Relaxed structures from a DFT study of the reaction AlCl3 → AlCl2* + Cl* (dissociative adsorption) on bare Si(100), with buckled dimers (p(2×2))

They can include metastable forms, forms that only their symmetry keeps from distorting, and reference structures, such as a clean host or a free molecule. Many lattices were held, and may come from another functional. Learned potentials proposed many of the starting structures, and made any amorphous part.

A slab (1 Al, 3 Cl, 16 H and 56 Si atoms), relaxed in r2SCAN+rVV10 with the first 32 atoms held:
76
Lattice="10.8715 0 0 0 10.8715 0 0 0 25" pbc="T T F"
H 0.814 0.797 6.007
H 6.227 0.815 6
H 1.92 1.904 6.007
H 7.338 1.927 6
H 3.515 3.532 6.007
H 8.969 3.509 6
H 4.622 4.638 6.007
H 10.08 4.62 6
H 6.25 6.233 6.007
H 0.791 6.251 6
H 7.356 7.339 6.007
H 1.903 7.362 6
H 3.533 8.945 6
H 8.951 8.968 6.007
H 4.644 10.056 6
H 10.057 10.074 6.007
Si 0 0 6.928
Si 5.436 0 6.928
Si 2.718 2.718 6.928
Si 8.154 2.718 6.928
Si 0 5.436 6.928
Si 5.436 5.436 6.928
Si 2.718 8.154 6.928
Si 8.154 8.154 6.928
Si 4.077 1.359 8.287
Si 9.513 1.359 8.287
Si 1.359 4.077 8.287
Si 6.795 4.077 8.287
Si 4.077 6.795 8.287
Si 9.513 6.795 8.287
Si 1.359 9.513 8.287
Si 6.795 9.513 8.287
Si 8.142 0.011 9.645
Si 5.464 2.676 9.647
Si 10.827 2.764 9.634
Si 8.156 5.436 9.643
Si 0.045 8.115 9.64
Si 5.391 8.198 9.643
Si 2.746 10.848 9.634
Si 2.71 5.442 9.651
Si 1.355 1.371 10.863
Si 4.095 4.058 10.935
Si 6.767 6.824 10.912
Si 9.523 9.482 10.907
Si 6.785 1.322 11.087
Si 9.49 4.104 11.079
Si 1.398 6.798 11.092
Si 4.064 9.528 11.109
Si 2.687 2.697 12.23
Si 8.146 8.164 12.245
Si 0.033 10.87 12.178
Si 5.439 5.439 12.252
Si 8.114 2.725 12.446
Si 10.858 5.483 12.462
Si 2.749 8.152 12.533
Si 5.438 10.844 12.539
Si 9.604 1.323 13.609
Si 1.374 4.023 13.694
Si 6.664 4.093 13.727
Si 9.488 6.95 13.719
Si 4.068 1.501 13.786
Si 4.283 6.818 13.818
Si 6.791 9.326 13.82
Si 1.206 9.515 13.761
Si 3.449 4.764 14.481
Si 8.839 10.179 14.504
Si 2.054 0.651 14.589
Si 7.669 5.926 14.785
Si 0.359 2.334 14.981
Si 5.003 3.18 15.176
Si 10.42 8.59 15.193
Si 5.969 7.636 15.327
Cl 8.667 5.055 16.653
Cl 8.179 1.562 16.924
Al 9.795 2.958 16.913
Cl 10.738 3.379 18.733

A slab (1 Al, 3 Cl, 16 H and 56 Si atoms), relaxed in r2SCAN+rVV10 with the first 32 atoms held:
76
Lattice="10.8715 0 0 0 10.8715 0 0 0 25" pbc="T T F"
H 0.814 0.798 6.007
H 6.227 0.815 6
H 1.92 1.904 6.007
H 7.338 1.927 6
H 3.515 3.532 6.007
H 8.969 3.509 6
H 4.622 4.638 6.007
H 10.08 4.62 6
H 6.25 6.233 6.007
H 0.791 6.251 6
H 7.356 7.339 6.007
H 1.903 7.362 6
H 3.533 8.945 6
H 8.951 8.968 6.007
H 4.644 10.056 6
H 10.057 10.074 6.007
Si 0 0 6.928
Si 5.436 0 6.928
Si 2.718 2.718 6.928
Si 8.154 2.718 6.928
Si 0 5.436 6.928
Si 5.436 5.436 6.928
Si 2.718 8.154 6.928
Si 8.154 8.154 6.928
Si 4.077 1.359 8.287
Si 9.513 1.359 8.287
Si 1.359 4.077 8.287
Si 6.795 4.077 8.287
Si 4.077 6.795 8.287
Si 9.513 6.795 8.287
Si 1.359 9.513 8.287
Si 6.795 9.513 8.287
Si 8.146 0.008 9.646
Si 5.478 2.676 9.64
Si 10.834 2.76 9.64
Si 8.165 5.425 9.642
Si 2.702 5.452 9.644
Si 0.045 8.11 9.643
Si 5.395 8.192 9.639
Si 2.729 10.861 9.642
Si 1.344 1.379 10.905
Si 4.094 4.061 10.896
Si 6.778 6.813 10.904
Si 9.538 9.49 10.908
Si 6.813 1.342 11.094
Si 9.501 4.099 11.086
Si 1.374 6.779 11.106
Si 4.054 9.524 11.085
Si 0.003 0.004 12.235
Si 2.703 2.74 12.217
Si 5.417 5.454 12.216
Si 8.153 8.154 12.234
Si 8.173 2.713 12.488
Si 10.862 5.435 12.511
Si 2.719 8.162 12.509
Si 5.441 10.852 12.485
Si 4.024 1.442 13.708
Si 1.365 3.93 13.745
Si 6.708 4.128 13.709
Si 4.225 6.79 13.742
Si 9.665 1.362 13.766
Si 9.51 6.948 13.772
Si 6.792 9.361 13.765
Si 1.204 9.509 13.773
Si 1.967 0.706 14.518
Si 7.441 6.185 14.524
Si 8.849 10.176 14.5
Si 3.254 4.903 14.75
Si 4.937 3.214 14.945
Si 0.427 2.306 15.221
Si 5.844 7.731 15.221
Si 10.421 8.6 15.22
Cl 2.974 5.198 16.93
Al 4.673 3.536 17.344
Cl 6.217 4.617 18.27
Cl 3.655 2.025 18.382
